DFT results

Crystal; Symmetry; System; Method; Remark; Formation energy [eV]
Nb4VSi3; #15; neutral Va_Si (next to 8 Nb and 2 V), vs. pure elements, 32 atoms/cell; PET-OMat-S (machine-learned potential); -; 4.0
HfZr2SnSe8; #164; neutral Sn_Hf, vs. pure elements, 48 atoms/cell; SG4; doubtful: it includes the strain energy of another functional's geometry; 3.2
Ti3GeO8; #3; neutral O_i, vs. pure elements, 24 atoms/cell; GGA-PBEsol; -; 2.0
USiS; #129; neutral v_Si, vs. pure elements, 24 atoms/cell; BEEF-vdW; doubtful: it includes the strain energy of another functional's geometry; 1.9
Ba6In2O; #14; neutral v_O, vs. pure elements, 36 atoms/cell; HSE; doubtful: it includes the strain energy of another functional's geometry; 5.1
CaMg2Zn9; #12; neutral v_Zn (site 2 of 3), vs. pure elements, 36 atoms/cell; DFT-LDA; doubtful: it includes the strain energy of another functional's geometry; 0.7
MgInAl; #107; neutral Mg_Al, vs. pure elements, 27 atoms/cell; HSE; doubtful: it includes the strain energy of another functional's geometry; -0.3
Ga8Te3Se5; #8; neutral v_Se (site 3 of 5), vs. pure elements, 32 atoms/cell; HSE06+D3(BJ); doubtful: it includes the strain energy of another functional's geometry; 3.6